Computed values

## Rb4KCuO3 (Immm, no. 71)
DFT (r2SCAN) results
B0: 27 GPa

## TiSeS (P-3m1, no. 164)
r2SCAN+rVV10 results
B0: 39 GPa

## Y11GaW12O48 (Cm, no. 8)
r2SCAN+U results
remark: the magnetic order is undecided
max. atomic moment: 0.43 μ_B
μ_0M_s: 0.15 T
energy of the lowest non-ferromagnetic order relative to the ferromagnetic state: 0.0 meV per magnetic atom

## YHf2Ir2(103) (I4/mmm, no. 139)
DFT (r2SCAN) results
specific surface energy: 1.7 J/m^2

## Cs2Zr9Ru12Al5As2 (P-4m2, no. 115)
DFT (r2SCAN) results
net magnetization: 0.0 μB/atom

## GaRuO4 (P2_1/c, no. 14)
r2SCAN+rVV10 results
max. atomic moment: 1.40 μ_B
μ_0M_s: 0.00 T
energy of the lowest non-ferromagnetic order relative to the ferromagnetic state: -160 meV per magnetic atom

## Ag3SF (P1, no. 1)
r2SCAN+rVV10 results
density: 7.54 g cm⁻³
cohesive energy: 3.26 eV per atom

## PdPtGe (I-4m2)
DFT (r2SCAN) results
net magnetization: 0.0 μB/atom